Simulation summary

[rev-vdW-DF2] rhombohedrally stacked 8-layer WSe2 with the layer sequence AbA BcB CaC AbA BcB CaC AbA BcB, stacking notation starts at the bottom, capitals mark anions (remark: not checked against measurements): spacing between the facing atomic planes of layers 1 and 2 (from the bottom) = 3.181 Å, spacing between the facing atomic planes of layers 2 and 3 (from the bottom) = 3.183 Å, spacing between the facing atomic planes of layers 3 and 4 (from the bottom) = 3.184 Å, spacing between the facing atomic planes of layers 4 and 5 (from the bottom) = 3.186 Å, spacing between the facing atomic planes of layers 5 and 6 (from the bottom) = 3.184 Å, spacing between the facing atomic planes of layers 6 and 7 (from the bottom) = 3.183 Å
[scalar-relativistic r²SCAN] isolated system of one neutral helium atom and one neutral aluminum atom, pair potential normalized to the Coulomb repulsion of the bare nuclei, lowest electronic state obtained (remark: not checked against measurements): screening function (0.25 Å apart) = 0.287, screening function (0.3 Å apart) = 0.242, screening function (0.35 Å apart) = 0.210, screening function (0.4 Å apart) = 0.186, screening function (0.45 Å apart) = 0.164, screening function (0.5 Å apart) = 0.144
[scalar-relativistic r²SCAN] isolated system of one neutral lithium atom and one neutral manganese atom, lowest-energy electronic solution found: energy of the next electron configuration found above the lowest (0.07 Å apart) = 0.18 eV, energy of the next electron configuration found above the lowest (0.1 Å apart) = 0.19 eV, energy of the next electron configuration found above the lowest (0.125 Å apart) = 0.20 eV, energy of the next electron configuration found above the lowest (0.15 Å apart) = 0.29 eV, energy of the next electron configuration found above the lowest (0.2 Å apart) = 0.84 eV, energy of the next electron configuration found above the lowest (1.1 Å apart) = 0.62 eV
[harmonic transition-state theory on RPBE//rev-vdW-DF2] WI_ads → W_ads + I_ads on tetragonal-phase WSi2(112), Si-terminated: log10 of the forward rate constant in s⁻¹ (200 °C) = -5.6, log10 of the forward rate constant in s⁻¹ (300 °C) = -2.4, log10 of the forward rate constant in s⁻¹ (400 °C) = -0.2, log10 of the backward rate constant in s⁻¹ (300 °C, per site at unit coverages) = 6.6
[DFT-r2SCAN] one hydrogen atom at an oxygen vacancy site in a-InGaZnO4 (cooling rate of 3 K/ps), q = -1, d(H–Zn) = 1.65 Å, d(H–Ga) = 1.65 Å, d_min(H···O) = 2.58 Å (remark: a learned potential made the glass; this method's wavenumbers just missed their lab check): highest harmonic wavenumber of H = 1914 cm-1, Bader charge of H = -0.46 e
[ωB97M-V//ωB97X-D3(BJ)] gas-phase dissociative ionization e⁻ + TaF4(NHMe) → TaF4 + NHMe⁺ (rearranged) + 2 e⁻ (remark: not checked against measurements): thermochemical threshold energy at 0 K = 9.93 eV
[DFT-PBEsol] Si (001) (2×1 phase, H-capped elsewhere), band of the Ge-Si stretch of SiH3 bonded to Ge (mixed with the motion of the slab's own bonds; one mode per cell) at the reacting site after the step SiH4(g) → SiH3* + H* (at the two atoms of one dimer (bare Si and bare Ge)), cell area 2.4 nm² (remark: not checked against measurements; the product may have lower forms; rough, from few k-points): infrared intensity (per cell, summed over both in-plane directions) = 0.8 km/mol
[r²SCAN+rVV10] Pca2₁ HfO2 with 3.12% La on cation sites and 1.56% F on anion sites, 0 GPa, Hf31LaO63F quasirandom supercell, single configuration, single domain, 1-axis on the long axis, 3-axis on the polarization vector as defined from cubic fluorite (remark: not checked against measurements): piezoelectric constant d33 = -2.4 pm/V, piezoelectric constant d31 = -2.6 pm/V, piezoelectric constant d32 = -1.7 pm/V, piezoelectric constant d15 = -2.3 pm/V, piezoelectric constant d24 = 6.6 pm/V, piezoelectric constant d33,f of a clamped film (along c) = -3.72 pm/V